First-principles data

DFT (PBEsol) gives ScGaAl2N4 [P3m1] (+1% uniaxial strain along [0001]) a lowest q = 0 optical phonon frequency ν$_{opt}$ (minus sign if imaginary) of 109.5 cm^-1, a direction-averaged lattice contribution to the thermal conductivity at 300 K of 68.73 W/(m K), a κ$_{L}$ (⊥ c, 300 K) of 87.58 W/(m K), a κ$_{L}$,c(300 K) of 31.05 W/(m K) and a mean κ$_{lat}$ of the monoisotopic crystal at T = 300 K of 70.22 W/(m K). DFT (PBEsol) gives BaHSbZn [P3m1] a lowest q = 0 optical phonon frequency ν$_{opt}$ (minus sign if imaginary) of 98.88 cm^-1. r2SCAN meta-GGA gives zincblende beryllium sulphide [F$\bar{4}$3m] (-1% uniaxial strain along [110]) a lowest q = 0 optical phonon frequency ν$_{opt}$ (minus sign if imaginary) of 556.5 cm^-1, a direction-averaged lattice contribution to the thermal conductivity at 300 K of 152.9 W/(m K) and a mean κ$_{lat}$ of the monoisotopic crystal at T = 300 K of 166.3 W/(m K). SevenNet-l3i5 (machine-learned potential) predicts that BaPdZn2Si [I4mm] (+3% shear strain between [110] and [001]) has a lowest q = 0 optical phonon frequency ν$_{opt}$ (minus sign if imaginary) of 62.93 cm^-1.